Compound; Space group; System; Functional; Remark; Result
Mg3ZnO4; P4/mmm, no. 123; -; PW91; doubtful: it includes the strain energy of another functional's geometry; formation energy -2.46 eV/atom
MnPtNi2; Pmmm; -; LDA; -; "electronic density of states near the Fermi level (within about 0.2 eV) 1.408 states/eV per atom; average band velocity magnitude at EF 2.116 10⁵ m/s; degree of spin polarisation around EF -7.43 %; max. atomic spin moment ms 3.306 μB"
WTe2; -; 2D sheet, +1.6% uniaxial strain in its plane, at right angles to a shortest lattice vector, other dimensions held; HSE06@PBE; -; valence band maximum below the vacuum level 4.79 eV
Hg3SSeTe; P3m1, no. 156; -0.8% biaxial strain in the (0001) plane; PBE0; doubtful: the k-mesh, or the interpolation on it, may be too coarse; calculated E_gap 0.68 eV
Ag2BiPO6; R3; -2.4% uniaxial strain along [0001]; PW91; -; calculated E_gap 0.00 eV
Na4Au2SbAs; Amm2, no. 38; -1.5% biaxial strain in the (100) plane; PBE; -; "directionally averaged hole effective mass (harmonic mean) 0.273 m_0; E_strain 2.151 meV per atom; direction-averaged in-plane stress σip (positive for tension) -0.845 GPa"
zinc-blende NbN; F-43m, no. 216; -; PBE; doubtful: it includes the strain energy of another functional's geometry; energy relative to wurtzite 39.65 meV per atom
TiSSe; -; 2D sheet; BLYP; doubtful; electron work function 5.06 eV
Ca2MgZn3O6; R3, no. 146; -3% biaxial strain in the (0001) plane; PBE+D3(BJ); -; electron effective mass m* 0.27 m_0
Pt3NiGeSi3; Pm, no. 6; at 16 GPa; PBEsol; -; "cell length a 5.336 angstrom; cell length b 3.489 angstrom; unit-cell parameter c 5.797 angstrom; crystal density 12.32 g/cm^3; nearest-neighbor distance averaged over all atoms 2.340 angstrom"
InSe; -; 2D sheet, +0.75% biaxial strain in its plane; PET-OMAD-S (machine-learned potential); -; "E_strain 0.798 meV per atom; average in-plane stress (tensile positive) 0.482 N/m"
HfSe3; -; 2D sheet, on the lattice of HfTe3; HSE06; -; valence band maximum below the vacuum level 5.77 eV
AlB3N4; Pmm2; at 3 GPa; PBE+D3(BJ); -; "cell length a 2.628 angstrom; cell length b 6.204 angstrom; unit-cell parameter c 4.694 angstrom; crystal density 2.505 g/cm^3; nearest-neighbor distance averaged over all atoms 1.494 angstrom; shortest B nearest-neighbour distance 1.361 angstrom"
β-NaS; P6_3/mmc, no. 194; +3% biaxial strain in the (0001) plane; GLLB-SC; doubtful; directionally averaged hole effective mass (harmonic mean) 1.361 m_0
Cd2AsBr; P3m1; on the lattice of Cd2AsI; PBE+D3(BJ); -; "nearest-neighbor distance averaged over all atoms 2.667 angstrom; average distance from the Br site to its 4 nearest neighbors 3.063 angstrom"
BAl6PAs6; Imm2; -; PET-MAD-S 1.6 (machine-learned potential); -; Debye temperature (elastic) 427.4 K
HfPtS4; P2/m, no. 10; +2.4% biaxial strain in the (100) plane; rev-vdW-DF2; -; "cell length a 5.612 angstrom; cell length b 3.694 angstrom; unit-cell parameter c 6.052 angstrom; crystal density 6.645 g/cm^3; nearest-neighbor distance averaged over all atoms 2.464 angstrom; shortest Pt nearest-neighbour distance 2.440 angstrom"
MnZnSb2O7; C2, no. 5; -0.8% uniaxial strain along [010]; LDA; -; V/N 13.6 Å³ per atom
Bi3SbSe6; R3m, no. 160; -; r2SCAN; doubtful: it includes the strain energy of another functional's geometry; formation energy -0.38 eV/atom
BaSrZr2O6; Amm2, no. 38; -; r2SCAN; -; V/N 14.6 Å³ per atom
wurtzite SnC; P6_3mc, no. 186; -; PBE; -; min. optical phonon freq. at Γ (imag. as negative) 97.69 1/cm
TaZrN2; P3m1; at 4.5 GPa; PBE; -; "cell length a 3.285 angstrom; unit-cell parameter c 5.963 angstrom; crystal density 8.944 g/cm^3; nearest-neighbor distance averaged over all atoms 2.030 angstrom; shortest Ta nearest-neighbour distance 1.973 angstrom; distance from Ta to its farthest first-shell neighbor 2.084 angstrom"
Hf2GeSiO8; Cmmm, no. 65; -; LDA; -; directionally averaged hole effective mass (harmonic mean) 1.717 m_0
LaTaO4; P-4m2, no. 115; -; GW (G₀W₀@PBE); -; calculated E_gap 3.32 eV